Relaxed structures from a DFT study of W substituting for Si at the Σ9 (221)[1-10] symmetric tilt grain boundary in fluorite CoSi2

They can include metastable forms and reference structures, such as a clean host or a free molecule. Learned potentials proposed many of the starting structures, and made any amorphous part.

A periodic cell (Co84Si167W), relaxed in r2SCAN with the first 42 atoms held:
252
Lattice="11.276 0 0 0 11.276 0 0 0 24.9794" pbc="T T T"
Si 0.94 6.16 0.242
Si 4.698 6.16 0.242
Si 8.457 6.16 0.242
Co 2.819 4.987 0.597
Co 6.578 4.987 0.597
Co 10.336 4.987 0.597
Si 0.94 3.656 0.816
Si 4.698 3.656 0.816
Si 8.457 3.656 0.816
Si 2.819 9.243 1.074
Si 6.578 9.243 1.074
Si 10.336 9.243 1.074
Co 0.94 8.095 1.354
Co 4.698 8.095 1.354
Co 8.457 8.095 1.354
Si 2.819 6.859 1.876
Si 6.578 6.859 1.876
Si 10.336 6.859 1.876
Si 0.94 1.265 1.994
Si 4.698 1.265 1.994
Si 8.457 1.265 1.994
Si 0.94 6.903 22.986
Si 4.698 6.903 22.986
Si 8.457 6.903 22.986
Si 2.819 1.221 23.104
Si 6.578 1.221 23.104
Si 10.336 1.221 23.104
Co 0.94 2.457 23.626
Co 4.698 2.457 23.626
Co 8.457 2.457 23.626
Si 2.819 3.605 23.905
Si 6.578 3.605 23.905
Si 10.336 3.605 23.905
Si 0.94 9.294 24.164
Si 4.698 9.294 24.164
Si 8.457 9.294 24.164
Co 2.819 10.625 24.382
Co 6.578 10.625 24.382
Co 10.336 10.625 24.382
Si 0.94 0.522 24.738
Si 4.698 0.522 24.738
Si 8.457 0.522 24.738
Co 2.821 0.003 2.098
Co 6.579 0.002 2.103
Co 10.337 0.003 2.098
Si 6.578 4.384 2.748
Si 0.941 9.984 2.712
Si 4.698 9.984 2.713
Si 8.459 9.984 2.713
Si 2.818 4.385 2.75
Si 10.338 4.385 2.75
Co 0.941 3.135 3.111
Co 4.699 3.137 3.108
Co 8.458 3.136 3.108
Si 2.821 1.869 3.573
Si 6.579 1.873 3.571
Si 10.338 1.869 3.573
Si 0.941 7.499 3.612
Si 4.699 7.502 3.613
Si 8.459 7.502 3.613
Co 2.822 6.272 4.07
Co 6.579 6.272 4.068
Co 10.337 6.272 4.071
Si 2.821 10.666 4.405
Si 6.581 10.663 4.408
Si 10.341 10.666 4.405
Si 0.942 5.006 4.493
Si 4.702 5.006 4.493
Si 8.457 5.006 4.494
Co 0.944 9.415 4.878
Co 4.7 9.418 4.881
Co 8.464 9.417 4.881
Si 0.945 2.527 5.358
Si 4.704 2.526 5.352
Si 8.462 2.527 5.352
Si 2.823 8.159 5.385
Si 6.582 8.157 5.381
Si 10.342 8.159 5.385
Co 2.824 1.258 5.767
Co 6.584 1.258 5.76
Co 10.343 1.258 5.767
Si 4.709 0.005 6.217
Si 8.46 0.005 6.217
Si 0.946 11.268 6.228
Si 2.829 5.634 6.259
Si 6.584 5.641 6.26
Si 10.339 5.634 6.26
Co 0.946 4.386 6.714
Co 4.711 4.383 6.716
Co 8.458 4.383 6.716
Si 2.834 3.124 7.127
Si 6.585 3.111 7.125
Si 10.337 3.123 7.128
Si 0.948 8.765 7.099
Si 4.711 8.765 7.094
Si 8.461 8.765 7.094
Co 2.835 7.501 7.596
Co 6.586 7.506 7.595
Co 10.337 7.502 7.596
Si 2.844 0.638 7.982
Si 6.588 0.631 7.985
Si 10.332 0.639 7.983
Si 0.949 6.27 8.057
Si 4.711 6.255 8.068
Si 8.463 6.255 8.069
Co 4.705 10.648 8.413
Co 8.471 10.648 8.414
Co 0.95 10.655 8.454
Si 0.949 3.8 8.901
Si 4.72 3.781 8.909
Si 8.456 3.781 8.909
Si 2.835 9.402 8.872
Si 6.588 9.418 8.87
Si 10.343 9.402 8.873
Co 2.84 2.522 9.393
Co 6.589 2.499 9.372
Co 10.337 2.521 9.395
Si 4.719 1.26 9.739
Si 8.459 1.26 9.74
W 0.951 1.255 9.835
Si 2.84 6.932 9.766
Si 6.589 6.949 9.761
Si 10.337 6.932 9.766
Co 0.95 5.654 10.341
Co 4.733 5.651 10.376
Co 8.443 5.651 10.377
Si 2.845 4.423 10.479
Si 6.588 4.365 10.492
Si 10.331 4.423 10.48
Si 4.709 10.055 10.608
Si 8.471 10.055 10.608
Si 0.952 9.999 10.655
Co 2.842 8.803 11.138
Co 6.59 8.827 11.14
Co 10.339 8.804 11.138
Si 0.952 7.651 11.421
Si 4.722 7.667 11.422
Si 8.459 7.668 11.422
Si 2.841 1.971 11.718
Si 6.59 1.991 11.68
Si 10.339 1.971 11.719
Co 4.724 0.653 11.888
Co 8.456 0.653 11.89
Co 0.953 0.574 12.006
Si 2.885 10.726 12.268
Si 10.297 10.726 12.268
Si 6.59 10.75 12.261
Si 2.837 5.088 12.738
Si 6.593 5.102 12.729
Si 10.348 5.088 12.738
Co 0.954 6.265 13.087
Co 4.713 6.274 13.086
Co 8.47 6.275 13.086
Si 2.829 7.601 13.308
Si 6.59 7.606 13.308
Si 10.352 7.601 13.308
Si 0.954 2.01 13.631
Si 4.719 2.021 13.573
Si 8.464 2.021 13.574
Co 2.834 3.16 13.856
Co 6.591 3.174 13.855
Co 10.349 3.16 13.857
Si 0.953 4.403 14.374
Si 4.708 4.405 14.37
Si 8.473 4.405 14.37
Si 2.821 10.002 14.508
Si 6.591 9.991 14.487
Si 10.36 10.003 14.508
Co 4.711 11.254 14.582
Co 8.468 11.254 14.584
Co 0.952 11.264 14.671
Si 2.84 1.277 15.228
Si 6.589 1.277 15.21
Si 10.339 1.277 15.229
Si 0.953 6.877 15.237
Si 4.712 6.88 15.238
Si 8.47 6.88 15.238
Co 2.831 8.123 15.604
Co 6.59 8.125 15.603
Co 10.35 8.123 15.604
Si 2.833 3.768 16.116
Si 6.59 3.769 16.111
Si 10.346 3.768 16.116
Si 0.951 9.383 16.09
Si 4.708 9.39 16.068
Si 8.47 9.39 16.068
Co 0.951 4.999 16.569
Co 4.711 5.001 16.567
Co 8.467 5.001 16.567
Si 0.95 0.609 16.938
Si 4.711 0.602 16.906
Si 8.465 0.602 16.906
Si 2.829 6.261 16.998
Si 6.588 6.264 16.997
Si 10.347 6.262 16.999
Co 2.836 1.858 17.39
Co 6.586 1.853 17.375
Co 10.337 1.859 17.39
Si 6.586 8.741 17.848
Si 0.948 3.114 17.884
Si 4.711 3.118 17.886
Si 8.461 3.118 17.886
Si 2.827 8.741 17.851
Si 10.345 8.741 17.851
Co 0.947 10.004 18.273
Co 4.707 10.008 18.254
Co 8.463 10.008 18.254
Si 2.827 11.261 18.719
Si 6.584 11.262 18.716
Si 10.342 11.261 18.719
Si 0.947 5.636 18.762
Si 4.706 5.637 18.761
Si 8.464 5.637 18.761
Co 2.826 6.889 19.22
Co 6.584 6.891 19.219
Co 10.342 6.889 19.22
Si 2.826 2.511 19.601
Si 6.583 2.508 19.592
Si 10.339 2.511 19.601
Si 0.945 8.152 19.631
Si 4.704 8.157 19.626
Si 8.462 8.157 19.626
Co 0.944 3.769 20.099
Co 4.705 3.771 20.1
Co 8.459 3.771 20.1
Si 0.943 10.637 20.487
Si 4.701 10.636 20.478
Si 8.46 10.636 20.478
Si 2.823 5.019 20.571
Si 6.581 5.022 20.572
Si 10.338 5.019 20.571
Co 2.822 0.625 20.91
Co 6.58 0.624 20.908
Co 10.338 0.625 20.91
Si 0.941 1.856 21.367
Si 4.7 1.857 21.367
Si 8.457 1.857 21.367
Si 2.821 7.507 21.407
Si 6.58 7.508 21.406
Si 10.339 7.507 21.407
Co 0.941 8.771 21.874
Co 4.7 8.772 21.87
Co 8.459 8.772 21.87
Si 2.82 10.018 22.234
Si 6.578 10.018 22.233
Si 10.337 10.018 22.234
Si 0.942 4.344 22.265
Si 4.701 4.344 22.265
Si 8.458 4.345 22.265
Co 2.82 5.639 22.876
Co 6.578 5.641 22.877
Co 10.337 5.639 22.876

A periodic cell (Co84Si167W), relaxed in r2SCAN with the first 42 atoms held:
252
Lattice="11.276 0 0 0 11.276 0 0 0 24.9794" pbc="T T T"
Si 0.94 6.16 0.242
Si 4.698 6.16 0.242
Si 8.457 6.16 0.242
Co 2.819 4.987 0.597
Co 6.578 4.987 0.597
Co 10.336 4.987 0.597
Si 0.94 3.656 0.816
Si 4.698 3.656 0.816
Si 8.457 3.656 0.816
Si 2.819 9.243 1.074
Si 6.578 9.243 1.074
Si 10.336 9.243 1.074
Co 0.94 8.095 1.354
Co 4.698 8.095 1.354
Co 8.457 8.095 1.354
Si 2.819 6.859 1.876
Si 6.578 6.859 1.876
Si 10.336 6.859 1.876
Si 0.94 1.265 1.994
Si 4.698 1.265 1.994
Si 8.457 1.265 1.994
Si 0.94 6.903 22.986
Si 4.698 6.903 22.986
Si 8.457 6.903 22.986
Si 2.819 1.221 23.104
Si 6.578 1.221 23.104
Si 10.336 1.221 23.104
Co 0.94 2.457 23.626
Co 4.698 2.457 23.626
Co 8.457 2.457 23.626
Si 2.819 3.605 23.905
Si 6.578 3.605 23.905
Si 10.336 3.605 23.905
Si 0.94 9.294 24.164
Si 4.698 9.294 24.164
Si 8.457 9.294 24.164
Co 2.819 10.625 24.382
Co 6.578 10.625 24.382
Co 10.336 10.625 24.382
Si 0.94 0.522 24.738
Si 4.698 0.522 24.738
Si 8.457 0.522 24.738
Co 2.821 0.007 2.094
Co 6.578 0.011 2.088
Co 10.336 0.007 2.094
Si 0.94 9.991 2.703
Si 4.7 9.991 2.704
Si 8.456 9.991 2.704
Si 2.815 4.39 2.751
Si 6.579 4.39 2.752
Si 10.342 4.39 2.751
Co 0.941 3.143 3.134
Co 4.696 3.141 3.108
Co 8.462 3.14 3.108
Si 2.819 1.874 3.575
Si 6.579 1.883 3.568
Si 10.339 1.874 3.574
Si 0.941 7.503 3.613
Si 4.692 7.506 3.617
Si 8.466 7.507 3.618
Co 2.807 6.262 4.09
Co 6.579 6.28 4.07
Co 10.352 6.262 4.09
Si 2.821 10.68 4.402
Si 6.58 10.689 4.399
Si 10.339 10.68 4.402
Si 4.701 5.014 4.498
Si 8.458 5.014 4.499
Si 0.942 4.994 4.566
Co 0.942 9.429 4.864
Co 4.708 9.441 4.867
Co 8.453 9.441 4.868
Si 0.944 2.536 5.379
Si 4.701 2.546 5.357
Si 8.463 2.546 5.357
Si 2.829 8.186 5.35
Si 6.58 8.178 5.369
Si 10.332 8.186 5.351
Co 2.827 1.267 5.764
Co 6.583 1.281 5.762
Co 10.338 1.267 5.764
Si 0.946 0.011 6.217
Si 4.708 0.027 6.219
Si 8.458 0.027 6.219
Si 2.823 5.654 6.293
Si 6.583 5.676 6.272
Si 10.341 5.655 6.294
Co 4.719 4.402 6.724
Co 8.448 4.402 6.725
Co 0.945 4.369 6.819
Si 2.841 3.133 7.116
Si 6.584 3.136 7.123
Si 10.326 3.133 7.116
Si 0.945 8.788 7.075
Si 4.724 8.839 7.09
Si 8.445 8.839 7.091
Co 2.868 7.584 7.554
Co 6.585 7.569 7.592
Co 10.3 7.584 7.555
Si 2.805 0.678 7.994
Si 6.586 0.672 7.985
Si 10.369 0.678 7.994
Si 4.725 6.299 8.048
Si 8.445 6.299 8.049
Si 0.947 6.369 7.976
Co 0.949 10.633 8.418
Co 4.695 10.719 8.438
Co 8.479 10.72 8.438
Si 4.682 3.787 8.91
Si 8.49 3.788 8.912
Si 2.839 9.453 8.885
Si 6.587 9.471 8.882
Si 10.336 9.453 8.885
Co 6.586 2.531 9.377
Co 2.665 2.599 9.38
Co 10.508 2.599 9.38
Si 0.949 1.192 9.737
Si 4.632 1.353 9.722
Si 8.542 1.353 9.723
Si 2.857 7.016 9.72
Si 10.315 7.016 9.721
Si 6.586 6.977 9.759
Co 0.948 5.798 10.154
Si 2.805 4.59 10.299
Si 10.367 4.591 10.3
Co 4.724 5.688 10.353
Co 8.447 5.688 10.356
Si 6.586 4.427 10.467
Si 0.95 10.067 10.642
Si 4.707 10.079 10.623
Si 8.47 10.078 10.624
Co 6.589 8.854 11.145
Co 2.827 8.822 11.17
Co 10.35 8.822 11.171
Si 0.951 7.666 11.379
Si 4.721 7.689 11.424
Si 8.456 7.69 11.426
Si 2.876 1.91 11.648
Si 10.299 1.909 11.649
Si 6.587 2.038 11.692
W 0.948 3.558 11.692
Co 0.95 0.672 11.916
Co 4.718 0.696 11.864
Co 8.456 0.696 11.865
Si 2.842 10.76 12.262
Si 6.587 10.785 12.256
Si 10.334 10.76 12.263
Si 2.95 5.032 12.648
Si 10.231 5.032 12.651
Si 6.591 5.051 12.727
Co 0.952 6.087 12.915
Co 4.735 6.257 13.068
Co 8.445 6.257 13.07
Si 2.798 7.519 13.279
Si 10.38 7.52 13.28
Si 6.588 7.594 13.299
Si 4.714 2.014 13.588
Si 8.464 2.013 13.59
Si 0.951 1.915 13.724
Co 2.797 3.149 13.844
Co 10.38 3.148 13.845
Co 6.589 3.152 13.893
Si 0.95 4.378 14.397
Si 4.703 4.385 14.369
Si 8.472 4.384 14.371
Si 2.83 9.957 14.464
Si 6.588 9.965 14.464
Si 10.347 9.957 14.464
Co 0.95 11.196 14.642
Co 4.71 11.235 14.567
Co 8.466 11.235 14.568
Si 0.951 6.829 15.124
Si 2.848 1.241 15.221
Si 6.588 1.247 15.215
Si 10.327 1.24 15.222
Si 4.716 6.853 15.222
Si 8.462 6.853 15.224
Co 2.814 8.079 15.556
Co 6.588 8.106 15.597
Co 10.361 8.078 15.557
Si 4.697 9.361 16.047
Si 8.476 9.361 16.048
Si 2.839 3.741 16.106
Si 6.588 3.748 16.13
Si 10.337 3.741 16.107
Si 0.949 9.344 16.072
Co 0.949 4.986 16.544
Co 4.705 4.98 16.562
Co 8.468 4.98 16.563
Si 0.949 0.574 16.92
Si 4.712 0.576 16.901
Si 8.461 0.577 16.901
Si 2.825 6.243 16.979
Si 6.586 6.245 16.993
Si 10.347 6.243 16.979
Co 2.833 1.834 17.377
Co 6.585 1.826 17.38
Co 10.337 1.834 17.378
Si 2.822 8.713 17.819
Si 6.585 8.722 17.838
Si 10.347 8.713 17.82
Si 0.947 3.096 17.87
Si 4.71 3.095 17.884
Si 8.459 3.094 17.884
Co 4.697 9.983 18.238
Co 8.469 9.983 18.239
Co 0.945 9.979 18.256
Si 0.946 5.622 18.744
Si 2.821 11.241 18.713
Si 6.583 11.233 18.715
Si 10.344 11.24 18.713
Si 4.705 5.623 18.752
Si 8.462 5.623 18.752
Co 2.822 6.872 19.205
Co 6.582 6.877 19.216
Co 10.344 6.872 19.205
Si 2.824 2.496 19.588
Si 6.582 2.495 19.592
Si 10.34 2.496 19.588
Si 0.944 8.138 19.629
Si 4.699 8.14 19.62
Si 8.463 8.14 19.62
Co 0.944 3.76 20.085
Co 4.703 3.758 20.095
Co 8.459 3.758 20.095
Si 0.942 10.626 20.474
Si 4.699 10.624 20.467
Si 8.461 10.624 20.467
Si 2.823 5.008 20.566
Si 6.58 5.009 20.569
Si 10.338 5.008 20.566
Co 2.821 0.615 20.906
Co 6.579 0.611 20.906
Co 10.338 0.615 20.906
Si 0.94 1.849 21.362
Si 4.7 1.846 21.366
Si 8.457 1.846 21.366
Si 2.82 7.499 21.395
Si 6.58 7.5 21.401
Si 10.339 7.499 21.395
Co 0.941 8.767 21.869
Co 4.698 8.767 21.865
Co 8.459 8.767 21.865
Si 2.819 10.012 22.234
Si 6.578 10.01 22.235
Si 10.337 10.012 22.234
Si 0.942 4.339 22.255
Si 4.699 4.34 22.261
Si 8.459 4.341 22.261
Co 2.818 5.638 22.868
Co 6.578 5.638 22.873
Co 10.339 5.638 22.868

A periodic cell (Co84Si167W), relaxed in r2SCAN with the first 42 atoms held:
252
Lattice="11.276 0 0 0 11.276 0 0 0 24.9794" pbc="T T T"
Si 0.94 6.16 0.242
Si 4.698 6.16 0.242
Si 8.457 6.16 0.242
Co 2.819 4.987 0.597
Co 6.578 4.987 0.597
Co 10.336 4.987 0.597
Si 0.94 3.656 0.816
Si 4.698 3.656 0.816
Si 8.457 3.656 0.816
Si 2.819 9.243 1.074
Si 6.578 9.243 1.074
Si 10.336 9.243 1.074
Co 0.94 8.095 1.354
Co 4.698 8.095 1.354
Co 8.457 8.095 1.354
Si 2.819 6.859 1.876
Si 6.578 6.859 1.876
Si 10.336 6.859 1.876
Si 0.94 1.265 1.994
Si 4.698 1.265 1.994
Si 8.457 1.265 1.994
Si 0.94 6.903 22.986
Si 4.698 6.903 22.986
Si 8.457 6.903 22.986
Si 2.819 1.221 23.104
Si 6.578 1.221 23.104
Si 10.336 1.221 23.104
Co 0.94 2.457 23.626
Co 4.698 2.457 23.626
Co 8.457 2.457 23.626
Si 2.819 3.605 23.905
Si 6.578 3.605 23.905
Si 10.336 3.605 23.905
Si 0.94 9.294 24.164
Si 4.698 9.294 24.164
Si 8.457 9.294 24.164
Co 2.819 10.625 24.382
Co 6.578 10.625 24.382
Co 10.336 10.625 24.382
Si 0.94 0.522 24.738
Si 4.698 0.522 24.738
Si 8.457 0.522 24.738
Co 6.579 0.001 2.101
Co 2.818 11.275 2.108
Co 10.339 11.275 2.108
Si 2.817 4.37 2.744
Si 6.578 4.366 2.744
Si 10.339 4.37 2.744
Si 0.941 9.977 2.735
Si 4.697 9.98 2.714
Si 8.46 9.98 2.713
Co 0.941 3.126 3.113
Co 4.693 3.124 3.116
Co 8.464 3.123 3.117
Si 2.816 1.851 3.596
Si 6.579 1.864 3.57
Si 10.342 1.851 3.596
Si 0.941 7.497 3.623
Si 4.7 7.484 3.61
Si 8.458 7.483 3.611
Co 6.579 6.246 4.067
Co 2.819 6.253 4.067
Co 10.339 6.252 4.067
Si 2.82 10.645 4.417
Si 6.581 10.646 4.403
Si 10.341 10.645 4.416
Si 0.942 4.985 4.501
Si 4.698 4.986 4.501
Si 8.461 4.985 4.501
Co 0.943 9.411 4.919
Co 4.702 9.397 4.875
Co 8.46 9.397 4.875
Si 0.944 2.492 5.355
Si 4.685 2.49 5.359
Si 8.479 2.49 5.36
Si 2.823 8.136 5.377
Si 6.581 8.134 5.37
Si 10.34 8.135 5.377
Co 6.582 1.244 5.747
Co 2.8 1.213 5.798
Co 10.365 1.212 5.798
Si 4.706 11.264 6.209
Si 8.459 11.265 6.209
Si 2.817 5.587 6.253
Si 6.583 5.594 6.259
Si 10.346 5.587 6.252
Si 0.946 11.222 6.342
Co 0.945 4.334 6.723
Co 4.696 4.342 6.724
Co 8.47 4.341 6.725
Si 6.583 3.089 7.122
Si 0.946 8.731 7.129
Si 4.706 8.73 7.084
Si 8.461 8.73 7.083
Si 2.823 3.072 7.154
Si 10.345 3.072 7.155
Co 2.832 7.455 7.568
Co 6.585 7.468 7.582
Co 10.337 7.455 7.568
Si 2.813 0.586 8.027
Si 6.586 0.626 7.974
Si 10.358 0.587 8.028
Si 0.948 6.206 8.05
Si 4.71 6.219 8.056
Si 8.461 6.218 8.056
Co 4.726 10.625 8.389
Co 8.447 10.625 8.388
Co 0.948 10.568 8.587
Si 2.868 9.367 8.829
Si 6.587 9.381 8.837
Si 10.306 9.367 8.829
Si 0.948 3.7 8.912
Si 4.698 3.735 8.917
Si 8.474 3.735 8.918
Co 2.825 2.447 9.409
Co 10.349 2.447 9.411
Co 6.587 2.49 9.37
Si 4.727 1.219 9.738
Si 8.448 1.219 9.736
Si 2.824 6.899 9.737
Si 6.587 6.894 9.747
Si 10.35 6.899 9.737
Si 0.95 1.198 9.843
Co 0.949 5.553 10.362
Co 4.692 5.628 10.366
Co 8.481 5.628 10.367
Si 2.833 4.326 10.494
Si 10.341 4.326 10.494
Si 6.587 4.366 10.487
Si 4.707 10.03 10.58
Si 8.469 10.03 10.579
Co 10.45 8.858 11.049
Co 6.589 8.776 11.078
Co 2.727 8.857 11.05
Si 0.95 7.571 11.244
Si 4.644 7.69 11.354
Si 8.534 7.691 11.355
Si 2.8 1.865 11.673
Si 10.377 1.866 11.676
Si 6.588 1.978 11.665
Co 4.747 0.617 11.894
Co 8.43 0.618 11.893
Co 0.95 0.368 11.979
Si 6.589 10.684 12.233
Si 2.942 10.676 12.267
Si 10.235 10.676 12.269
Si 2.816 5.118 12.693
Si 6.592 5.141 12.7
Si 10.368 5.118 12.694
Co 4.713 6.318 13.045
Co 8.469 6.319 13.046
Co 0.953 6.326 13.086
Si 2.89 7.538 13.298
Si 10.29 7.538 13.298
Si 6.59 7.646 13.269
W 0.95 9.164 13.287
Si 0.953 1.977 13.492
Si 4.726 2.058 13.528
Si 8.456 2.059 13.527
Co 2.811 3.166 13.765
Co 6.59 3.222 13.829
Co 10.37 3.167 13.765
Si 0.953 4.415 14.328
Si 4.696 4.438 14.326
Si 8.484 4.438 14.326
Si 6.59 10.052 14.486
Co 4.739 0.061 14.611
Co 8.44 0.062 14.61
Si 2.862 10.209 14.598
Si 10.317 10.209 14.599
Co 0.951 0.112 14.795
Si 6.589 1.343 15.21
Si 2.845 1.366 15.227
Si 10.333 1.367 15.227
Si 4.69 6.939 15.205
Si 8.491 6.94 15.205
Si 0.953 6.838 15.265
Co 2.754 8.211 15.533
Co 10.426 8.211 15.533
Co 6.59 8.158 15.582
Si 4.708 9.418 16.048
Si 8.469 9.418 16.048
Si 2.834 3.8 16.066
Si 6.59 3.82 16.085
Si 10.346 3.8 16.066
Si 0.951 9.46 16.148
Co 4.696 5.053 16.523
Co 8.483 5.054 16.524
Co 0.952 4.998 16.553
Si 4.723 0.654 16.911
Si 8.453 0.654 16.911
Si 0.95 0.696 16.998
Si 2.822 6.309 16.964
Si 6.588 6.295 16.975
Si 10.355 6.309 16.964
Co 2.854 1.923 17.397
Co 6.587 1.917 17.381
Co 10.319 1.923 17.397
Si 2.825 8.777 17.842
Si 6.587 8.765 17.838
Si 10.348 8.777 17.841
Si 0.948 3.149 17.892
Si 4.717 3.182 17.875
Si 8.455 3.181 17.875
Co 4.705 10.029 18.234
Co 8.467 10.03 18.234
Co 0.947 10.05 18.295
Si 2.839 0.028 18.708
Si 6.584 0.019 18.698
Si 10.33 0.028 18.708
Si 0.948 5.652 18.745
Si 4.707 5.658 18.739
Si 8.464 5.658 18.739
Co 2.825 6.915 19.191
Co 6.585 6.911 19.202
Co 10.345 6.915 19.191
Si 2.831 2.542 19.61
Si 6.582 2.537 19.598
Si 10.335 2.542 19.61
Si 0.945 8.178 19.629
Si 4.707 8.179 19.618
Si 8.46 8.179 19.618
Co 0.944 3.791 20.103
Co 4.707 3.8 20.099
Co 8.457 3.8 20.099
Si 4.703 10.648 20.468
Si 8.458 10.648 20.468
Si 0.943 10.653 20.508
Si 2.822 5.045 20.561
Si 6.581 5.045 20.569
Si 10.339 5.044 20.561
Co 2.824 0.638 20.905
Co 6.58 0.638 20.9
Co 10.336 0.638 20.906
Si 0.941 1.871 21.367
Si 4.702 1.875 21.361
Si 8.456 1.874 21.361
Si 2.821 7.514 21.395
Si 6.58 7.516 21.399
Si 10.339 7.514 21.395
Co 0.942 8.775 21.873
Co 4.699 8.777 21.866
Co 8.459 8.777 21.866
Si 2.822 10.026 22.232
Si 6.579 10.027 22.227
Si 10.335 10.026 22.232
Si 0.941 4.353 22.268
Si 4.701 4.351 22.266
Si 8.457 4.351 22.266
Co 2.821 5.644 22.872
Co 6.578 5.646 22.883
Co 10.336 5.644 22.872
